DFT results

Calculations on RbTe2O6 (Fd-3m) (in the KTe2O6 lattice) with GGA-PBE yield a bulk modulus of 103 GPa. With rSCAN, we obtain for LiSbS2 (P-3m1) a mean electron effective mass of 0.31 m_e. Calculations on chalcopyrite copper aluminum telluride (ε_[110] = +2.4%, uniaxial) with GGA-PBEsol yield a lowest optical phonon at the zone centre (negative if imaginary) of 54.35 cm⁻¹. With GGA-PBE, we obtain for Hf2TiC2N (P3m1) a volume of 12 Å³/atom.